DFT results

Formula, Functional, Remark, Transition-state Ru–C bond length for the bond being broken [Å], "d_TS(C-O), forming bond [Å]", "Transition-state imaginary-mode wavenumber with immobile slab atoms, sign dropped [cm⁻¹]", net adsorbate charge at the transition state from Bader analysis [e], Change in forward activation energy on including zero-point energy [eV]
reaction Ru(Cp)* + O* → Ru* + cyclo[CH(O)CHCHCHCH]* on Ru(10-15), rev-vdW-DF2, "the saddle is only one stage's, and another may be higher; the barrier may be far too high, as the path may not begin at the reactant's lowest pose; DFT didn't follow the whole path", 2.15, 1.80, 488, -0.79, -0.03